Computed values

monoclinic ordered InP0.5Sb0.5 (space group Cm); r²SCAN+D3(BJ); cell volume per atom 29.7 Å^3/atom